Simulation summary

Task: estimate the PET-OMAD-S (machine-learned potential) result for rhombohedral GaAl$_{3}$N$_{4}$ in R3m (under an applied pressure of 8 GPa).
Answer: orientation-averaged phonon thermal conductivity at 300 K 149.2 W/m-K, κ$_{ph}$(300 K) perpendicular to the c axis 190.1 W/m-K and isotropic average of the lattice thermal conductivity tensor at 300 K in the absence of isotopic disorder 156.1 W/m-K

Task: estimate the rVV10 result for trigonal PtSn$_{2}$S$_{3}$Se$_{3}$ in P3m1.
Answer: lowest zone-center optical phonon frequency (negative if imaginary) 24.63 cm⁻¹